Calculated properties

1. vacuum-separated ZrO₂ (111) slab containing 6 cation planes and constructed from the non-centrosymmetric orthorhombic structure (space group Pca2_1), c-polarized, +P face with 1 extra OH⁻ and −P face with 1 extra H⁺, doped 2 Gd for Zr with 1 O vacancy per 46 Å² cell, dopants at the −P surface: r2SCAN+rVV10 (remark: not checked against measurements; includes a lasting rearrangement of the host) effective coordination number averaged over Gd sites 6.0, mean Gd bond distance 2.301 Å, mean QTAIM charge of Gd 2.12 e, minimum Gd–Gd separation 3.59 Å, separation of the closest Gd–V_O pair 2.04 Å, avg. bond-vector change (far from dopants) 0.00 Å